First-principles data

amorphous HfO2 with 6.7 OH per nm², reaction O-H* + MoO2Cl2 → O-MoO2Cl* + HCl at a full inhibitor layer of 3-hexyne (bound by hexyne + H* → C6H11*; 2.5 per nm²), less one molecule per cell,, 1.19 nm² cell, gas at 10 Pa; transition-state theory on rev-vdW-DF2//r²SCAN+rVV10 (remark: not checked against measurements; one patch of a glass that a learned potential made; with estimated vibrations); Arrhenius activation energy of the gaseous product's desorption step, 400 °C 0.44 eV; log10(k_des/s⁻¹) of the gaseous product at 400 °C 12.4